Calculations on N substituting for As at the As core of a 30° Shockley partial in GaAs [F4̄3m] (Burgers vector 1/6⟨112⟩, line along ⟨110⟩, glide plane (111), core structure: glide set, with its core atoms paired along the line, one defect per 16.0 Å of line) with dielectric-dependent r2SCAN hybrid on r2SCAN geometries (remark: the same calculation in r2SCAN missed its lab check in Si; includes the potential of a charged line, which depends on the cell) yield a binding energy to the dislocation (positive if they attract, Fermi level at mid-gap, charge -2 at the core and 0 in the bulk) of 0.81 eV.
Calculations on an Si-site B substitution at the coincidence interface joining tetragonal MoSi₂(110) to N-terminated wurtzite AlN(0001̄) (most stable site, one solute atom per 0.71 nm², matched at 4:9 surface cells, rotated by 0.1°, AlN strained by -2.8% and -3.1%) with r2SCAN (remark: an idealized interface, with no sites tried inside the AlN) yield a shortest B-N distance from the solute of 1.43 Å, a Bader charge of the B solute of 0.58 e and a Voronoi volume of the B solute of 13.6 Å³.
With r2SCAN, we obtain for a freestanding 2.34 nm thick membrane with (110) surface orientation, made of AuAl₂ [Fm3̄m] (11 atomic layers, 300 K, current along [1-10], by projection on atomic spheres) a share of the ballistic conductance (layer 1 from the top, Al/Au) of 11.4 %, a share of the ballistic conductance (layer 2 from the top, Al/Au) of 8.9 %, a share of the ballistic conductance (layer 3 from the top, Al/Au) of 8.8 %, a share of the ballistic conductance (layer 4 from the top, Al/Au) of 8.2 %, a share of the ballistic conductance (layer 5 from the top, Al/Au) of 8.4 % and a share of the ballistic conductance (layer 6 from the top, Al/Au) of 8.5 %.
With r2SCAN, we obtain for a single Ag impurity atom in a bond-switched amorphous SiO₂ network at ordinary density (charge +1, mean over cells) (remark: the glass is a bond-switching model) a Bader charge of Ag (at the start of migration) of 0.77 e, a net spin moment (at the start of migration) of 0.0 μB, a distance from Ag to its nearest atom (at the start of migration) of 2.40 Å and a strain energy of the glass (at the start of migration) of 0.34 eV.
Calculations on a Mg_Ga-Zn_Ga pair in alpha-GaN (charge -1, spin 1/2, about C1 symmetry, nucleus: Ga with 4 N at 1.92 to 1.95 Å, 1.92 Å from the atom with the most spin, mean of 2 alike) with DD-PBE0 on HSE06 geometries (remark: the isotropic part lacks core polarization) yield an isotropic ⁶⁹Ga hyperfine coupling a of -83.4 MHz and an axial ⁶⁹Ga hyperfine coupling b (A∥ = a + 2b) of -1.76 MHz.
With HSE06, we obtain for a C_N-Ca_Al pair in 2H-AlN (charge +1, spin 1/2, about Cs symmetry, nucleus: Ca with 3 N at 2.17 to 2.23 Å and 1 C at 2.31 Å, part of the defect, 2.23 Å from the atom with the most spin) (remark: this charge is never the stable one; rough, as it's sensitive to the k-mesh; the isotropic part lacks core polarization) a principal ⁴³Ca hyperfine value (smallest in size) of -8.26 MHz, a principal ⁴³Ca hyperfine value (middle in size) of -9.44 MHz and a principal ⁴³Ca hyperfine value (largest in size) of -29.9 MHz.
With LAK ΔSCF on r2SCAN geometries, we obtain for an O atom (neighbours Zn at 1.93 Å (which has 4 O), Zn at 2.00 Å (3 O), In at 2.15 Å (5 O), Zn at 2.45 Å (6 O); 2.92 Å from the defect) at interstitial H (charge -1; as H on metal; nearest metals Zn at 1.6 Å, Zn at 1.8 Å, Zn at 2.5 Å, In at 2.9 Å and Zn at 3.3 Å) in amorphous In-Zn oxide (In:Zn = 1:2) (remark: not checked against measurements; a learned potential made the glass; usually not the lowest form at this charge; without the cell's charged background, about 0.2 eV higher per unit of positive charge) a core-level O 1s binding-energy shift (relative to its element's mean in the defect-free film) of -0.26 eV.
With PBEsol, we obtain for atomic nitrogen adsorbed on the (111) surface of Rh [Fm3̄m] (unreconstructed, with the B step (close-packed, with a triangular microfacet), on the vicinal (332) surface with terraces 12.3 Å wide, one N per 8.0 Å of step, with N at the step, bonded to 2 Rh of the step's edge) a height above the unrelaxed step edge of 0.97 Å, an offset from the unrelaxed step edge towards the lower terrace of 0.45 Å and a shortest N-Rh distance of 1.79 Å.
With r2SCAN with HSE06 band edges, we obtain for a Fe_Pb center in Pb₂ZrTiO₆ [R3m] (on the 3a site with 9 O neighbours at a mean 2.77 Å) (remark: not converged with the cell's size; a lower state may be missing; less sure for a partly filled d or f shell; the carriers may be the host's own; a charge may not be stable; the host's gap is unsure; this method missed its lab check) a transition level above valence band (-1/-2) of 3.54 eV and a transition level below conduction band (-1/-2) of 0.34 eV.
Calculations on an Ir_W center in W [Pm3̄n] (the lowest of the inequivalent sites) with RPBE on r2SCAN geometries (remark: not checked against measurements) yield a solution energy (against bulk Ir) of -0.49 eV.
With r2SCAN+rVV10, we obtain for Br-covered ZrN(100) at a coverage of 4.8 Br atoms/nm², starting from the clean surface (0.84 nm² cell) (remark: from a provisional projection) a mean ICOHP of the intact back bonds to N before the modification (surface Zr bonded to 1 Br of the added atoms) of -3.69 eV and a mean ICOHP of the intact back bonds to N after the modification (surface Zr bonded to 1 Br of the added atoms) of -3.30 eV.
Calculations on a Cuᵢ center in MgZnSe₂ [P4̄m2] (an ordered alloy) with DD-RSH-CAM (remark: a lower state may be missing; not converged with the cell's size; less sure for a partly filled d or f shell; a charge may not be stable; this method missed its lab check) yield a transition level above valence band (+2/+1) of 0.14 eV and a transition level below conduction band (+2/+1) of 3.61 eV.
Calculations on an O atom (bonded to 1 In, 1 Ga and 2 Zn; 2.72 Å from the defect) at interstitial H (charge -1; as H on metal; nearest metals Zn at 1.7 Å, In at 1.9 Å, Zn at 2.2 Å, Zn at 3.3 Å and Zn at 3.3 Å) in amorphous In-Ga-Zn oxide (In:Ga:Zn = 5:1:6) with r2SCAN (remark: not checked against measurements; a learned potential made the glass; usually not the lowest form at this charge; without the cell's charged background, about 0.2 eV higher per unit of positive charge; with the core hole its sign may differ) yield an initial-state O 1s binding-energy shift (relative to its element's mean in the defect-free film) of 0.32 eV and an initial-state O 1s binding-energy shift (relative to the same atom without the defect) of -0.57 eV.
Calculations on Pd on Al's site in alpha-Al2O3 [R-3c] (charge 0, spin 1/2, about C1 symmetry, nucleus: O with 3 Al at 1.80 to 1.92 Å and 1 Pd at 2.10 Å, 2.1 Å from the atom with the most spin) with HSE06 yield an isotropic ¹⁷O hyperfine coupling a of -81.2 MHz, an axial ¹⁷O hyperfine coupling b (A∥ = a + 2b) of -24.0 MHz, a quadrupole coupling eQVzz/h of ¹⁷O of 2.53 MHz, a field-gradient asymmetry η of 0.59, a net spin on the atom (in its Voronoi cell) of 0.135 electrons and a net s spin on the atom (in its PAW sphere) of 0.010 electrons.
With harmonic transition-state theory on RPBE//rev-vdW-DF2, we obtain for the reaction Hf(MeCp)2(NH)* + H* → Hf(MeCp)(NH)* + MeCpH* on Hf/N-terminated HfN(100) (MeCpH: 1-methylcyclopentadiene) (remark: an adsorbate's ring lies on the surface, and has nearly left its metal; the barrier may be far too high, as the path may not begin at the reactant's lowest pose; only an estimate, as no saddle converged) a log10 of the forward rate constant in s⁻¹ (200 °C, per site at unit coverages) of -3.9, a log10 of the forward rate constant in s⁻¹ (300 °C, per site at unit coverages) of -0.9 and a log10 of the forward rate constant in s⁻¹ (400 °C, per site at unit coverages) of 1.2.
Calculations on As on Ge's site next to interstitial H in rutile GeO2 [P42/mnm] (charge 0, C1 symmetry, local vibrational mode: the highest of 2, mainly a stretch of O-H) with r2SCAN (remark: the neighbours' giving way would lower it by roughly 3%) yield an anharmonic fundamental wavenumber (along this mode alone) of 3176 cm-1, an anharmonic first-overtone wavenumber of 6086 cm-1, an anharmonic fundamental wavenumber (with D in place of H) of 2361 cm-1, an anharmonic H/D wavenumber ratio of 1.345 and an anharmonic change of the wavenumber (from the harmonic one) of -7.0 %.
Calculations on the band of the antisymmetric W-C stretch of C bonded to O and W (one mode per cell) at the reacting site before the step W(CO)5* → W(CO)4* + CO* (earlier: W(CO)6 dissociates at its bond to CO) on pristine Ru(0001) (1.0 nm² cell) with PBEsol yield a mean length of the stretching bonds of 2.024 Å.
Calculations on CH3Br adsorbed on Si/Ti-terminated C54-TiSi2(131) (axes a < b < c) with rev-vdW-DF2 yield a zero-point energy change on adsorption of 0.02 eV, a net Bader charge on the adsorbate of -0.02 e, a work function change on adsorption (one adsorbate per 1.11 nm²) of -0.57 eV and a highest harmonic wavenumber of the adsorbate of 3104 cm-1.
Calculations on the reaction of RuF₅ with CH₃CH₂OH to form Ru(CH₃CH₂O)F₄ and HF in the gas phase with PW6B95-D3(BJ)//ωB97X-D3(BJ) (remark: the same calculation in ωB97M-V missed its lab check on transition metals' reaction enthalpies) yield a reaction enthalpy at 298 K of -80.7 kJ/mol.
With PBEsol on HSE06 geometries, we obtain for a V_Y-Hᵢ pair in cubic Y₂O₃ (charge -1, spin 1/2, on the Y site with 6 O at a mean 2.28 Å, about C1 symmetry, nucleus: Y with 6 O at 2.12 to 2.39 Å, 2.39 Å from the atom with the most spin) (remark: this charge is never the stable one; the isotropic part lacks core polarization) an isotropic ⁸⁹Y hyperfine coupling a of 4.52 MHz and an axial ⁸⁹Y hyperfine coupling b (A∥ = a + 2b) of 0.15 MHz.
With DD-PBE0 on r2SCAN geometries, we obtain for an Co atom dissolved interstitially in amorphous Sc₂O₃ (charge 0, mean over cells) (remark: not checked against measurements; a learned potential made the glass; a lower path may be missing) a barrier to migrate 10 Å from its lowest site of 1.85 eV.
With HSE06, we obtain for an O vacancy holding one H (charge 0; as H on metal; the missing O was bonded to 1 In, 1 Ga and 1 Zn; nearest metals Zn at 2.0 Å, Ga at 2.2 Å, In at 2.2 Å, Ga at 3.0 Å and Zn at 3.5 Å) in amorphous In-Ga-Zn oxide (In:Ga:Zn = 2:1:1) (remark: not checked against measurements; a learned potential made the glass; the structure isn't a minimum in HSE06; a separate and much higher structure than the next lower charge's; it may ionize in a larger cell) an energy relative to the mean of the two neighbouring charge states (positive if this form is never stable) of 2.59 eV.
Calculations on an O atom (bonded to C, and to Zr of the surface) of intact adsorbed EtCOOH on hydroxylated monoclinic ZrO2(-111), with 4.5 bridging OH per nm² (coverage 0.75 per nm²) with PBEsol ΔSCF on r2SCAN+rVV10 geometries (remark: not checked against measurements; at best metastable, as a reacted form is lower; a bond of the surface opens) yield a core-level O 1s binding-energy shift (relative to O bonded to C in gaseous EtCOOH) of -1.32 eV.
With r2SCAN, we obtain for BAs:Se (F-43m, [Se] = 2.3×10²¹ cm⁻³, 6.25% of the As sublattice) (periodic array of neutral dopants, at the undoped r2SCAN lattice, no spin-orbit coupling) (remark: the same calculation in HSE06 missed its lab check) a calculated change in the band gap on doping (between the host-like band edges) of -0.016 eV.
Calculations on gaseous Fe(NO) (name: nitrosyliron) with binary-encounter-Bethe (BEB) theory on G0W0 levels//ωB97X-D3(BJ) (remark: not checked against measurements; a ground state's spin is unsure; spin-contaminated) yield an electron-impact ionization rate coefficient (Maxwellian electrons, kT = 2 eV) of 6.2e-16 m³/s, an electron-impact ionization rate coefficient (Maxwellian electrons, kT = 3 eV) of 3.2e-15 m³/s, an electron-impact ionization rate coefficient (Maxwellian electrons, kT = 5 eV) of 1.4e-14 m³/s and an electron-impact ionization rate coefficient (Maxwellian electrons, kT = 10 eV) of 5.8e-14 m³/s.
Calculations on a C atom (bonded to 3 H and N; one of 2 alike) of intact adsorbed SiH3(NMe2) on clean (100)-oriented TiN surface (coverage 0.86 per nm²) with RPBE ΔSCF on r2SCAN+rVV10 geometries (remark: its lab check passed, but had no case like this; the hole is probably overscreened in this small cell) yield a core-level C 1s binding energy (from the Fermi level, calibrated to one measured line) of 286.61 eV.
With optB88-vdW//rev-vdW-DF2, we obtain for NiCl₂* + H* → NiCl* + HCl* on Al/Ni-terminated NiAl(110) with 12.8 H/nm² precoverage (0.94 nm² cell) (remark: the same calculation in rev-vdW-DF2 missed its lab check on clean surfaces' barriers; the layer rearranges into a higher form than its reference, and a lower one may exist) an activation barrier from the separately adsorbed reactants of 1.05 eV, a reverse activation barrier from the separately adsorbed products of 0.18 eV and an energy of the transition state less that on the clean surface, both relative to the gas of -0.10 eV.
Calculations on a Ru_N center in Ta₄N₅ [I4/m] (the lowest of the inequivalent sites, rich limits set by the pure elements or spontaneous vacancies, ignoring other compounds) with PBEsol on r2SCAN geometries (remark: not checked against measurements) yield a solution energy (Ta-rich, Ru from bulk Ru) of 1.98 eV and a solution energy (N-rich, Ru from bulk Ru) of 4.25 eV.
With RPBE, we obtain for CdS [F4̄3m] (in tension along [111], other stresses relaxed) a true tensile stress (at 13.8% tensile strain) of 6.62 GPa and a true tensile stress (at 15% tensile strain) of 6.12 GPa.
With ωB97M-V//ωB97X-D3(BJ), we obtain for the reactant complex of the gas-phase ligand exchange Mo((CH3)3CN)2(N(CH3)2)2 + BH3 → MoH((CH3)3CN)2(N(CH3)2) + BH2N(CH3)2 (singlet) (remark: not checked against measurements) an enthalpy at 298 K relative to the separated reactants of -169.8 kJ/mol.
Calculations on a Rh_Pb center in macedonite (PbTiO₃) with DD-RSH-CAM yield a zero phonon line (hole capture at charge -1) of 1.95 eV, a relaxation energy (hole capture at charge -1) of 0.64 eV, a mean phonon energy (hole capture at charge -1) of 57 meV, a lower bound on the Huang Rhys factor (hole capture at charge -1) of 11.3, a classical barrier to nonradiative capture (hole capture at charge -1) of 0.67 eV and an emission peak if radiative (hole capture at charge -1) of 1.31 eV.
Calculations on Ni substituting for Ti at the coincidence interface of C54 TiSi2(001) with Si-terminated 3C-SiC(111) (substituting for Ti 1.4 Å from the interface plane, one solute atom per 0.59 nm², matched at 3:7 surface cells, rotated by 10.7°, SiC strained by 1.6% and 1%, with a the shortest axis and c the longest) with r2SCAN (remark: not checked against measurements; an idealized interface, with no sites tried inside the SiC; the solute relaxes over 1 Å off that site) yield a segregation energy from a substitutional site in bulk TiSi2 (negative if bound) of -1.21 eV.